Calculated properties

CrPd3 (space group I4/mmm, #139) by r²SCAN → DOS near E_F (about ±0.2 eV) 1.244 states/eV per atom, spin polarization near E_F 67.60 %, maximum site-projected spin moment 3.520 Bohr magnetons
BiSb3Te6 (space group C2/c, #15) by PBEsol → density 7.180 g/cm^3, mean NN distance 3.086 Å
MgHgCdS3 (space group P3m1, #156) by PBEsol → formation energy per atom -0.73 eV/atom
Ag6AsPS6 (space group R3, #146), at 1.5 GPa by PET-MAD-S 1.6 (machine-learned potential) → volume per atom 20.6 Å³/atom